DFT results

Task: estimate the a mean-field microkinetic model on r²SCAN+rVV10//rev-vdW-DF2 (worse than guessing on published processes) result for thermal ALD of Ru on Ru(0001) from Ru(chd)(CO)3, then O2, then H2 (doses: 10 Pa for 2 s then 100 Pa for 10 s then 100 Pa for 10 s, with 5 s purges, chd: 1,3-cyclohexadiene) (remark: this model missed its lab check; the model has no sink for the precursor's carbon, so any that stays limits growth; unlimited, CVD-like growth from an endless supply of gas, with solid C favoured).
Answer: net areal density of Ru atoms added per cycle at 200 °C 190 atoms/nm², net areal density of Ru atoms added per cycle at 300 °C 25000 atoms/nm² and net areal density of Ru atoms added per cycle at 400 °C 120000 atoms/nm²